DFT results

- SiO2 on Si(001) (model 3), Si atom (bonded to 1 H at 1.50 Å and 4 O at 1.68 to 1.76 Å; bonded to the added H; 3.2 Å into the amorphous SiO2 from the interface) at interstitial H (charge -1; 4.5 Å into the amorphous SiO2 from the interface) in a stack: PBEsol ΔSCF on HSE06 geometries (remark: atoms' shifts narrowly missed their lab check; one small model of the interface; the frozen core made Si's shifts 12% too large in test molecules; includes this model's interface dipole) Si 2p binding energy minus its mean over interior atoms of the silicon without the defect 1.55 eV, initial-state component of the Si 2p binding-energy shift, referenced to the average peak position inside the pristine silicon -0.35 eV, final-state relaxation part of the Si 2p chemical shift vs. the average line inside defect-free silicon 1.90 eV